Simulation summary

MACE-MPA-0 (machine-learned potential) predicts that Pd on the Ir site in RuIr3 (P6_3/mmc) (on 1 of 18 sublattice sites) has a substitution energy of 0.57 eV.
r²SCAN+SOC predicts that Zr on the Hf site in HfTiAl2 (P4/mmm) (on 1 of 8 sublattice sites) (remark: doubtful: it includes the strain energy of another functional's geometry) has a substitution energy of -0.17 eV.
PBEsol gives Hf on the Sc site (8-fold site) in YSc4Ir5 (P4/mmm) (on 1 of 16 sublattice sites) a substitution energy of 0.03 eV.
PBEsol gives Ir on the Co site in TiCoNi2 (P4/mmm) (on 1 of 8 sublattice sites) a substitution energy of -0.51 eV.
r²SCAN predicts that Ca on the Y site in YAg2Si2 (I4/mmm) (on 1 of 5 sublattice sites) has a substitution energy of 0.55 eV.
HSE06 gives Cs substituting for Ba in Ba2IrPt3Ge4 (P-4m2) (1 in 8) a substitution energy of 2.90 eV.
r²SCAN gives Pb on the In site (next to 1 As and 3 P) in In2GaP2As (Cm) (on 1 of 12 sublattice sites) a substitution energy of 1.69 eV.
rVV10 predicts that V substituting for As (6-fold site) in α-As2Te3 (C2/m) (1 in 12) has a substitution energy of -0.41 eV.
PET-MAD-S 1.6 (machine-learned potential) gives Zr substituting for Ti in γ-TiAl (P4/mmm) (1 in 16) a substitution energy of 0.15 eV.
MACE-MPA-0 (machine-learned potential) predicts that P on the S site (site 2 of 2) in Y8C3NS4 (R-3m) (on 1 of 8 sublattice sites) has a substitution energy of 1.60 eV.
HSE06 gives Pt substituting for Ni in Mg5Ni (P-62m) (1 in 6) a substitution energy of -2.21 eV.
PBEsol gives Hg substituting for Cd in cinnabar-type CdTe (P3121) (1 in 12) a substitution energy of 0.48 eV.